We ran r²SCAN on Sc3InO6 in Pcca, no. 54 and found that its calculated minimum direct band gap is 3.90 eV.

When CsGaHf2O6 in Cmcm, no. 63 is calculated with r2SCANh, the calculated minimum direct band gap is 5.29 eV and the mass density is 6.65 g/cm^3.

We ran HSE06 on Mg3P2 (magnesium phosphide) in P-3m1, no. 164 and found that its calculated minimum direct band gap is 2.60 eV, its mass density is 2.31 g/cm^3 and its energy relative to competing phases is 32 meV per atom. Measurements on Mg3P2 (Ia-3) find a band gap of 1.6 eV (approximate value). Measurements on Mg3P2 (anti-Mn2O3 type, Ia-3) find a density of 2.06 g/cm³ (298 K).

We ran r2SCANh on CaHgO2 in R-3m, no. 166 and found that its calculated minimum direct band gap is 4.08 eV, its calculated SOC-corrected band gap is 3.59 eV, its mass density is 6.59 g/cm^3 and its energy relative to competing phases is -111 meV per atom.

We ran HSE06 on CsCN3 in P-1, no. 2 and found that its calculated minimum direct band gap is 4.74 eV, its calculated SOC-corrected band gap is 4.63 eV, its mass density is 2.71 g/cm^3 and its energy relative to competing phases is 74 meV per atom.

When ZnFeGaO4 in Imma, no. 74 is calculated with r2SCAN+U, the calculated minimum direct band gap is 2.05 eV and the calculated SOC-corrected band gap is 2.04 eV.

When Ag3SnGe3SiP6 in I222, no. 23 is calculated with HSE06, the calculated minimum direct band gap is 1.00 eV.

When LiZrNiIn in F-43m, no. 216 is calculated with HSE06, the calculated minimum direct band gap is 1.37 eV and the mass density is 7.21 g/cm^3.